Simulation summary

* Ti2Co6B in Fm-3m: r2SCAN (remark: doubtful) average DOS within approximately ±0.4 eV of the Fermi level 0.364 states/eV per atom, electron spin polarization in an energy window around EF -49.45 %, highest spin moment of any atom 0.792 μB
* AgAl4 in C2/m, Si_Al center, 1-in-24 replacement: PBEsol substitution energy 0.44 eV
* Ca2Nb2O7 in Fd-3m, Bi_Ca center, 1-in-8 replacement: HSE06 calculated largest energy gap near the Fermi level 2.618 eV, calculated E_gap (HOMO-LUMO) 0.000 eV; vs measured: undoped Ca2Nb2O7 (phase not stated): band gap = 4.3 eV (powder)
* 1T-TiS2: PBE0 calculated largest energy gap near the Fermi level 1.239 eV, calculated E_gap (HOMO-LUMO) 1.239 eV; vs measured: band gap = 0.17 eV (1T)
* AuAgC4N4 in P2/c, Cu_Ag center, 1-in-4 replacement: r2SCAN lattice parameter a 5.855 Å, unit-cell edge length b 5.316 Å, lattice constant c 13.00 Å, ⟨d⟩ from the doped site to its 4 NNs 1.947 Å, volumetric strain based on volume per atom -2.662 %
* cassiterite (SnO2), (101) slab, 13.3 Å thick layer: HSE06 avg. NN distance rNN 2.026 Å, slab thickness between the outermost nuclei 12.24 Å, shortest interatomic contact 1.959 Å
* In8P5As2Sb in Amm2: HSE06 formation energy per atom -0.31 eV/atom
* Ca3Mg2Ag in P4/mmm, In substituting for Mg, 1 in 8: PET-OMat-S (machine-learned potential) substitution energy -0.98 eV